First-principles data

| crystal | case | theory | remark | adlayer formation energy per adsorbate at 4.5/nm², with bulk Ru, gaseous CH4 and gaseous H2 as reference states [eV] |
|---|---|---|---|---|
| an adlayer of RuCp on Al/Ru-terminated RuAl(110) | 1.77 nm² cell | r2SCAN+rVV10//rev-vdW-DF2 | not checked against measurements; at best metastable in rev-vdW-DF2; a forced packing, past saturation; the slab's lower magnetic state isn't used | 6.26 |